Simulation summary

Bi₂As₂Se₄TeS in P2/m, #10; MACE-MPA-0+D3(BJ) (machine-learned potential); highest Γ-point phonon frequency of the simulation cell: 246.9 1/cm; enthalpy of mixing ΔH_mix from the R-3m end members BiAsSe₂Te and BiAsSe₂S: 12.54 meV per atom
HfMoWO9 in P4mm; r2SCAN (remark: doubtful: two programs disagree under PBEsol); net magnetic moment μ: 0.17 μB per atom